Simulation summary

| Crystal | Space group | Case | Theory | Remark | Mean electron mass [electron masses] |
|---|---|---|---|---|---|
| Li2FrAs | #59 | - | r2SCAN+D3(BJ)+SOC | - | 0.19 |
| Li2TeCl6 | #162 | two-dimensional (2D) nanosheet, 2 monolayers | HSE06+D3 | - | 0.99 |
| In2TlRbI2Cl2 | #10 | - | mBEEF | doubtful | 0.53 |
| AlPS4 (aluminium thiophosphate) | #12 | two-dimensional (2D) nanosheet, 3 monolayers | HLE16 | - | 0.59 |
| Zn2MgSSe2 | #119 | - | HSE06 | - | 0.18 |
| Sb4SeS2Te3 | #8 | - | rev-vdW-DF2 | - | 0.19 |
| SrMgP2O7 (strontium magnesium diphosphate) | #5 | - | HLE16 | - | 0.61 |
| ZrHfS2Se2 | #12 | two-dimensional (2D) nanosheet, 2 monolayers | r2SCAN+D3(BJ) | doubtful: the result may have an error that comes from the set-up or the analysis | 0.47 |
| Sn2PtS6 | C2/m | - | HSE12 | - | 0.44 |
| Pd4Zr3P2As2 | #121 | - | HSE06 | - | 0.44 |
| In2Ca3As4 | #12 | - | MS1 | - | 0.31 |
| KRbCl2F12 | #148 | - | r2SCAN | doubtful | 3.48 |
| Al4Lu3LaO12 | #229 | - | HSE06 | - | 0.45 |
| Ba2TeH2 | #139 | - | r2SCAN | - | 0.47 |
| HgTl2SiTe4 | #121 | - | HISS | - | 0.17 |
| SnTiPbBaO6 | #47 | - | GAM | - | 0.38 |